Computed values

We ran HSE06 hybrid DFT on the Si_i defect in wurtzite gallium nitride (No. 186) and found that its shortest Si–N bond length, q = +4 is 1.72 Å, its shortest Si–N bond length, q = +2 is 1.80 Å and its shortest Si–N bond length, q = 0 is 1.64 Å.
We ran HSE06 hybrid DFT on interstitial Si in InAl7N8 (Cm) (an ordered alloy) and found that its shortest Si–N bond length, q = +2 is 1.71 Å, its shortest Si–N bond length, q = 0 is 1.66 Å, its shortest Si–N bond length, q = -1 is 1.72 Å and its shortest Si–N bond length, q = -2 is 1.81 Å.
We ran HSE06 hybrid DFT on the Si_B defect in c-boron nitride (remark: this charge state isn't settled) and found that its shortest Si–N bond length, q = +1 is 1.68 Å, its off-center displacement of Si (charge state +1) is 0.00 Å, its shortest Si–N bond length, q = -1 is 1.70 Å and its off-center displacement of Si (charge state -1) is 0.22 Å.
We ran HSE06 hybrid DFT on the Si_i defect in wurtzite aluminum nitride and found that its shortest Si–N bond length, q = +2 is 1.78 Å, its shortest Si–N bond length, q = 0 is 1.67 Å, its shortest Si–N bond length, q = -1 is 1.72 Å and its shortest Si–N bond length, q = -2 is 1.80 Å.